Computed values

Calculations on Al$_5$Ru$_6$Nb (Immm) with r²SCAN yield a σ$_{abs}$/V for a small spherical nanoparticle in water at λ = 400–700 nm of 11 μm²/μm³ and a σ$_{abs}$/V for a small spherical nanoparticle in water at λ = 700–1350 nm of 8.8 μm²/μm³.
With r²SCAN, we obtain for HfTi3Si4 (Pm) a σ$_{abs}$/V for a small spherical nanoparticle in water at λ = 400–700 nm of 15 μm²/μm³ and a σ$_{abs}$/V for a small spherical nanoparticle in water at λ = 700–1350 nm of 5.2 μm²/μm³.